Computed values

With r2SCAN+rVV10, we obtain for Au$_2$SiS$_3$ (space group Pnnm) a hole density-of-states effective mass of 0.84 m₀, a valence band effective density of states N$_v$ at 300 K of 1.9e+19 cm⁻³ and an energy offset between the first and second valence bands of 0.33 eV. Calculations on Y$_2$SnCl$_8$ (space group C2/m) with r2SCAN+rVV10 yield a hole density-of-states effective mass of 4.6 m₀, a valence band effective density of states N$_v$ at 300 K of 2.5e+20 cm⁻³ and an energy offset between the first and second valence bands of 1.17 eV. With r2SCAN+rVV10, we obtain for Sb$_4$O$_2$S$_3$ (space group P-1) a hole density-of-states effective mass of 1.1 m₀, a valence band effective density of states N$_v$ at 300 K of 2.9e+19 cm⁻³ and an energy offset between the first and second valence bands of 0.89 eV. Calculations on C4H4ILiO5 (space group P21/c) with r2SCAN+rVV10 yield a hole density-of-states effective mass of 5.6 m₀, a valence band effective density of states N$_v$ at 300 K of 3.3e+20 cm⁻³ and an energy offset between the first and second valence bands of 0.00 eV. Calculations on BiHgO2Br (space group P21/m) with r2SCAN+rVV10 yield a hole density-of-states effective mass of 2.5 m₀, a valence band effective density of states N$_v$ at 300 K of 1e+20 cm⁻³ and an energy offset between the first and second valence bands of 0.36 eV. With r2SCAN+rVV10, we obtain for GaTeF (space group Pm) a hole density-of-states effective mass of 0.70 m₀, a valence band effective density of states N$_v$ at 300 K of 1.5e+19 cm⁻³ and an energy offset between the first and second valence bands of 0.07 eV. Calculations on C$_5$H$_5$AgClN$_3$O$_3$ (space group P2$_1$2$_1$2) with r2SCAN+rVV10 yield a hole density-of-states effective mass of 13 m₀, a valence band effective density of states N$_v$ at 300 K of 1.2e+21 cm⁻³ and an energy offset between the first and second valence bands of 0.00 eV. With r2SCAN+rVV10, we obtain for DyI$_3$ (space group C2/m) a hole density-of-states effective mass of 2.4 m₀, a valence band effective density of states N$_v$ at 300 K of 9.3e+19 cm⁻³ and an energy offset between the first and second valence bands of 0.00 eV.